Computed values

Q: What does HSE06 with spin–orbit coupling give for the AlP0.75As0.25–MgSe0.5S0.5 heterointerface, strained to GaAs (110)?
A: The valence-band offset (first layer minus the second layer) is 1.486 eV, the theoretical Eg(first layer) is 1.983 eV and the theoretical Eg(second layer) is 3.843 eV.

Q: What does r²SCAN+rVV10 give for SrS2 (100) (I4/mcm) covered by CaCd2P2 (10-11) (P-3m1)?
A: The ideal work of separation (W_sep) is 0.62 J/m2, the minimum distance across the interface d_min is 2.54 angstrom and the interface dipole potential step ΔV is 0.07 eV.

Q: What does a dielectric-dependent hybrid with spin–orbit coupling give for Ca0.5Pb0.5SnO3/CaHf0.75Sn0.25O3 on CaHf0.75Sn0.25O3(001)?
A: The valence-band offset (first layer minus the second layer) is 1.231 eV, the theoretical Eg(first layer) is 3.401 eV and the theoretical Eg(second layer) is 6.655 eV.

Q: What does r²SCAN with HSE06 band edges give for a ZrN/4H-SiC (000-1) Schottky junction (remark: this method failed its lab check)?
A: The electron barrier height is 0.75 eV and the hole barrier height is 2.39 eV.

Q: What does r²SCAN+rVV10 give for Co (0001) (P63/mmc) covered by La2O3 (0001) (P-3m1) (remark: an idealized interface; this method failed its lab check)?
A: The inverse interface capacitance (electronic response only) is -1.4 m²/F and the clamped-ion equivalent oxide thickness change ΔEOT is -0.5 angstrom.

Q: What does r²SCAN+rVV10 give for Pm-3m LaMg(110) on F-43m ZnS(110) (remark: this method failed a lab check: work of separation)?
A: The ideal work of separation (W_sep) is 1.86 J/m2.

Task: estimate the r²SCAN+rVV10 with HSE06 band edges result for a PtSb (10-10) (P63/mmc)/Li2O (111) (Fm-3m) Schottky contact (remark: this method failed a lab check: a barrier's change between two metals on one substrate).
Answer: electron barrier height 4.43 eV and hole barrier height 2.24 eV

Q: What does r2SCAN meta-GGA give for AgFe on amorphous HfO2 (remark: a learned potential made the glass)?
A: The electrode work function (WF) after interface cleavage is 4.090 eV and the unrelaxed W_sep is 0.516 J/m2.

Q: What does r²SCAN with HSE06 band edges give for a Ni/ZnO (0001) Schottky junction (remark: this method failed its lab check)?
A: The electron barrier height is 0.77 eV and the hole barrier height is 1.73 eV.
Experimentally, Ni on ZnO has a Schottky barrier for electrons of 0.613 eV (MBE film on sapphire, I-V).

Task: estimate the r²SCAN+rVV10 with HSE06 band edges result for a W (110) (Pm-3n)/ZrS3 (001) (P21/m) Schottky contact (remark: this method failed a lab check: a barrier's change between two metals on one substrate).
Answer: electron barrier height -0.01 eV and hole barrier height 1.98 eV

Task: estimate the r2SCAN meta-GGA result for Si-site C at the interface of TiSi2(010) (C54 structure) with silicon (001) (0.67×10¹⁴ cm⁻²) (remark: another sort of site lies lower; an idealized interface; this method failed its lab check).
Answer: n-SBH shift relative to the undoped interface 0.03 eV

Task: estimate the HSE06 hybrid DFT result for AlAs (100) (F-43m) on top of BeTe (100) (F-43m), fit 2 (remark: this method missed its lab check).
Answer: conduction-band offset (film minus the substrate) -1.08 eV